DFT results

Calculations on intermetallic TaPt2Cu (I4/mmm) with DFT (LDA) yield an E_form of -0.58 eV atom⁻¹.
Calculations on Pt5Ga (C2/m) with BEEF-vdW (remark: doubtful: it includes the strain energy of another functional's geometry) yield an E_form of -0.23 eV atom⁻¹.
Calculations on the zinc thallium tin arsenide ZnTl2SnAs4 (I-42m) with DFT-PBEsol yield an E_form of 0.01 eV atom⁻¹.
Calculations on intermetallic ScHfIrPd (F-43m) with DFT-r2SCAN yield an E_form of -0.96 eV atom⁻¹.